Computed values

When chlorine incorporated in place of oxygen in an amorphous oxide of In, Ga and Zn in the atomic ratio 5:1:6 is calculated with DD-PBE0 (remark: a learned potential made the glass; not checked against measurements; some sites trap no further electrons; some of its traps are shallow in r2SCAN, and may ionise in a larger cell), the standard deviation of the (+1/-1) charge transition level over sites is 0.40 eV. When NiAl thermal ALD on Al/Ni-terminated NiAl(110) using sequential pulses of Ni(acac)2, Al(CH3)3 and H2 (doses: 10 Pa for 2 s then 100 Pa for 10 s then 100 Pa for 10 s, with 5 s purges, acac: acetylacetonate) is calculated with a mean-field microkinetic model on r²SCAN+rVV10//rev-vdW-DF2 (worse than guessing on published processes) (remark: this model missed its lab check; the model has no sink for the precursor's carbon, so any that stays limits growth; saturation is unsure, as dense layers rebuild the surface; no growth of NiAl, with solid Al2O3 favoured; that may be false, as this functional puts deposition too far uphill; not yet steady; a gap in growth may be false, as a full layer can jam in the model), the net Al loading per cycle at T = 300 °C is 0.090 atoms/nm² and the net Ni loading per cycle at T = 300 °C is 0.00 atoms/nm². When the reaction [C6H5N]H* + MoCl5 → [C6H5N]MoCl4* + HCl at a full inhibitor layer of aniline (bound by aniline → C6H6N* + H*; 1.7 per nm²), less one molecule per cell, on unpassivated a-HfO2 slab without adsorbates (1.19 nm² slab cell, gas phase at 10 Pa) is calculated with transition-state theory on HSE06-D3(BJ)//r²SCAN+rVV10 (remark: not checked against measurements; an upper limit; one patch of a glass that a learned potential made; the reference layer relaxed to a lower form; with estimated vibrations), the log10 of the reaction probability per surface collision at 400 °C is 0.0. When SiO2/GaN(1-100) interface with a nearby nitrogen vacancy (0.6 Å deep in GaN from interface 2, site coordinated by 3 Ga and 1 Si) is calculated with r2SCAN meta-GGA (remark: one site in one model; the defect moves or rebonds away from this site; the same calculation in HSE06 missed its lab check), the U_eff = E(q+1) + E(q−1) − 2E(q) at q = 0 is -0.04 eV. When P42/nmc tetragonal HfO2, Yb on 12.5% of cation sites, compensating O vacancies on 3.12% of O sites (unstressed, disorder represented by a single Hf28Yb4O62 quasirandom cell) is calculated with r²SCAN+rVV10 (remark: not checked against measurements; the tetragonal cell is distorted, and is tetragonal only on average; the cell is held, and may deform if free; the atoms moved further after the cell was relaxed, which leaves some stress; nearer to cubic than to tetragonal), the orientationally averaged ε∞ is 4.64. We ran scalar-relativistic LDA on a neutral S atom interacting with a neutral Se atom in vacuum (lowest-energy state found, with respect to the isolated atoms) (remark: not checked against measurements) and found that its pair interaction energy at an interatomic distance of 0.5 Å is 1079.8 eV, its pair interaction energy at an interatomic distance of 0.6 Å is 595.9 eV, its pair interaction energy at an interatomic distance of 0.7 Å is 348.8 eV, its pair interaction energy at an interatomic distance of 0.8 Å is 218.1 eV, its pair interaction energy at an interatomic distance of 0.9 Å is 142.0 eV and its pair interaction energy at an interatomic distance of 1 Å is 93.08 eV. We ran unimolecular rate theory on PBE0-D3(BJ) on gaseous MoO2I2 (10 Pa in 100 Pa of N2) (remark: the same calculation in ωB97M-V missed its lab check on main-group rates) and found that its upper bound on the total one-step unimolecular decomposition rate constant, as log10(k/s⁻¹), at 100 °C is -23.3, its upper bound on the total one-step unimolecular decomposition rate constant, as log10(k/s⁻¹), at 200 °C is -15.4, its upper bound on the total one-step unimolecular decomposition rate constant, as log10(k/s⁻¹), at 300 °C is -10.5, its upper bound on the total one-step unimolecular decomposition rate constant, as log10(k/s⁻¹), at 400 °C is -7.0 and its conservative (lower-bound) decomposition temperature, total one-step unimolecular rate of 0.01 s⁻¹ is 645 °C. When the gas-phase ionizing electron–CoH2Cl collision yielding H + CoHCl⁺ + 2e with the ion in a rearranged structure is calculated with ωB97M-V//ωB97X-D3(BJ) (remark: not checked against measurements; unsure, as CCSD(T) disagrees; a ground state's spin is unsure; a species has a lower, rearranged form), the thermochemical reaction threshold ΔE(0 K) is 9.17 eV. We ran HSE06 on r²SCAN geometries on an O atom (neighbours Ga at 1.84 Å (which has 3 O), Zn at 2.00 Å (4 O), Zn at 2.04 Å (4 O), Zn at 2.22 Å (4 O); 2.8 Å from the defect) at an O vacancy (charge +1; the missing O was bonded to 1 Ga and 2 Zn; nearest metals Ga at 1.8 Å, Zn at 1.9 Å, Zn at 2.0 Å, Zn at 3.2 Å and Ga at 3.2 Å) in amorphous Ga-Zn oxide (Ga:Zn = 1:5) (remark: a learned potential made the glass; this form is never the stable one in HSE06) and found that its s-projected atomic spin population (PAW sphere) is 0.007 electrons and its α minus β p-electron population in the atom's PAW sphere is 0.063 electrons. We ran optB88-vdW//r²SCAN+rVV10 on the reaction Et2S → C4H9S* + H* (by C-H scission, with the H going to the surface's N; Et2S = diethyl sulfide) on TiN (100), bare (simulation cell cross-section 1.16 nm²) (remark: not checked against measurements) and found that its final-state energy with products adsorbed, relative to reactants at infinite separation is 0.11 eV. We ran CCSD(T)//ωB97X-D3(BJ) on the gas-phase dissociative electron attachment e⁻ + EtOH → CH3CHOH + H⁻ (parent molecule: ethanol) (remark: not checked against measurements) and found that its thermochemical reaction threshold ΔE(0 K) is 3.30 eV. When LaRu2As2 [I4/mmm] (r2SCAN structure) is calculated with PBEsol + Boltzmann transport with a constant mean free path (remark: the same calculation in r2SCAN missed its lab check; so anisotropic that a polycrystal's value can lie far from the mean), the ordinary low-field Hall coefficient RH for B ∥ a at 295 K (negative for electrons) is 1.90 ×10⁻¹⁰ m³/C, the ordinary Hall coefficient R0 in the low-field limit (T = 295 K, H ∥ c, negative for electrons) is -5.57 ×10⁻¹⁰ m³/C and the ordinary Hall coefficient R0 in the weak-field limit at 295 K, averaged over directions (negative for electron-like carriers) is -0.593 ×10⁻¹⁰ m³/C. When wurtzite Al0.75Sc0.25N with Mg on 12.5% of the cation sites and compensating vacancies on 4.17% of the N sites (zero pressure, one Al30Sc12Mg6N46 SQS, single-domain state) is calculated with r²SCAN+rVV10 (remark: not checked against measurements), the C11 is 270 GPa, the C12 is 134 GPa, the C13 is 114 GPa, the C33 is 183 GPa and the C44 is 89 GPa. When a neutral P atom interacting with a neutral Zr atom in vacuum (lowest-lying state found, unrestricted orbitals) is calculated with scalar-relativistic r²SCAN, the N↑ − N↓ at 1.1 Å separation is 3, the N↑ − N↓ at 1.2 Å separation is 3, the N↑ − N↓ at 1.3 Å separation is 3, the N↑ − N↓ at 1.4 Å separation is 3, the N↑ − N↓ at 1.5 Å separation is 3 and the N↑ − N↓ at 1.8 Å separation is 1. When gaseous GaH(OtBu) (name: (tert-butoxo)hydridogallium) is calculated with CCSD(T)//ωB97X-D3(BJ) (remark: not checked against measurements), the first vertical ionization energy is 7.70 eV, the IE_ad is 6.71 eV, the electron affinity (vertical) is 1.07 eV, the adiabatic electron affinity is 1.56 eV and the first VDE of the corresponding monoanion is 2.04 eV. When the ligand transfer F* + Al(CH3)3 → CH3* + AlF(CH3)2, which hands CH3 to a top Y atom (originally bonded to 8 F) on (010) YF3 surface (1.66 nm^2 surface supercell) is calculated with r²SCAN+rVV10, the equilibrium length of the newly formed C-Y bond in the optimized product structure is 2.58 Å. When solid Si3O2Cl8 (SMILES Cl[Si](Cl)(Cl)O[Si](Cl)(Cl)O[Si](Cl)(Cl)Cl) (molecular solid, orthorhombic Pnma, 4 formula units per unit cell) is calculated with r²SCAN+rVV10//rev-vdW-DF2 (remark: the same calculation in rev-vdW-DF2 missed its lab check on differences between like compounds; melting and decomposition are ignored; a very soft mode may overstate the entropy and pressure), the log10(p_vap/Pa) at 0 °C is -0.3, the log10(p_vap/Pa) at 25 °C is 1.1, the log10(p_vap/Pa) at 50 °C is 2.3, the log10(p_vap/Pa) at 100 °C is 4.2 and the temperature giving 1 Torr saturation vapor pressure over the solid is 319 K. When the Ru interstitial in TiC [Fm-3m] is calculated with r2SCAN meta-GGA, the QTAIM atomic charge q(Ru) is -0.43 e, the local magnetic moment on Ru is 0.0 Bohr magnetons, the trace of the relaxation volume tensor is 20.9 Å^3, the shortest ruthenium-carbon distance is 2.20 Å and the shortest ruthenium-titanium distance is 2.20 Å. We ran DD-PBE0 on HSE06 geometries on a vacancy of Si in beta-Si3N4 [P63/m] (charge -1, spin 1/2, about C1 symmetry, nucleus: Si with 4 N at 1.69 to 1.74 Å, 1.69 Å from the atom with the most spin) and found that its Voronoi spin population of the atom is 0.011 electrons. We ran PW6B95-D3(BJ)//ωB97X-D3(BJ) on the gas-phase reaction Hf(CH3O)3Cp + SiH3NHSiH3 → Hf(N(SiH3)2)(CH3O)3 + CpH (second reactant: a molecular model of an imide bridge; surface modeled: silicon nitride) (remark: not checked against measurements) and found that its enthalpic barrier at 298 K from infinitely separated reactants along the singlet reaction path is 96.2 kJ mol⁻¹. We ran r2SCAN meta-GGA on vacancy-assisted diffusion of substitutional N on As sites in CuAu-I ordered InGaAs2 (an ordered alloy, path: the lowest for long-range travel along one line, charge +1) (remark: a rival form or path lies close; not checked against measurements) and found that its ΔVm (> 0 if the migration barrier rises under compression) is 9.2 Å^3, its dE_m/dε for in-plane biaxial strain, (001) plane (ε > 0 in tension) is 68 meV/%, its minimum strain derivative of the migration barrier over orientations, for tensile strain under uniaxial stress along [100] of the tetragonal cell is -67 meV/% and its max. dE_m/dε over orientations (uniaxial stress ∥ [100], tetragonal cell, tensile ε > 0) is 134 meV/%. We ran DD-RSH-CAM on the Al interstitial in Ge4Se3S [P-1] (ordered phase of the alloy) (remark: this charge state isn't settled) and found that its dNN(Al–S) at q = +3 is 2.25 Å and its dNN(Al–S) at q = +1 is 2.26 Å. We ran r2SCAN meta-GGA on an In atom (with a share of the trapped electrons; neighbours O at 2.07, 2.09 and 2.27 Å; nearest metal Zn at 2.45 Å; 4.27 Å from the defect) at interstitial H (charge -1; as a hydroxyl; nearest metals Ga at 2.5 Å, Zn at 2.6 Å, Zn at 2.6 Å, In at 2.6 Å and Zn at 2.7 Å) in amorphous multicomponent oxide with In, Ga and Zn cations in a mole ratio of 1:1:4 (remark: not checked against measurements; a learned potential made the glass; it may ionize in a larger cell; metals trap two of the electrons, and in HSE06 such forms are almost never as stable as charge +1; without the cell's charged background, about 0.2 eV higher per unit of positive charge; with the core hole its sign may differ) and found that its initial-state ΔBE(In 1s) vs. the In mean in the defect-free film is -0.31 eV and its In 1s binding energy shift in the initial-state approximation, relative to the same atom without the defect is -0.39 eV. We ran r2SCAN meta-GGA on substitutional Cl (Cl_Li) in the off-centre configuration in Al3Li [Pm-3m] (remark: not checked against measurements) and found that its formation energy above that of the most favorable Cl site, at the Al-rich extreme where the formation energy of a native defect falls to zero is 0.96 eV, its formation energy above that of the most favorable Cl site, at the Li-rich extreme where the formation energy of a native defect falls to zero is 1.45 eV and its relative formation energy of Cl (most stable site = 0) at chemical potentials midway between the two limits is 1.21 eV.